r2SCAN gives triclinic FeCo2PdB4 (#2) (remark: doubtful: it includes the strain energy of another functional's geometry) a mixing enthalpy with respect to P21/c CoPdB2 and P21/c FeCoB2 of 16.98 meV per atom.